Computed values

Within PBEsol, GeO3Ti (P4mm, tetragonal) (at 4 GPa) is found to have a cell volume per atom of 12 Å³/atom.
Cr6Ni3Pt (Amm2, orthorhombic) (at 8 GPa) was studied in SG4, where its cell volume per atom equals 11 Å³/atom.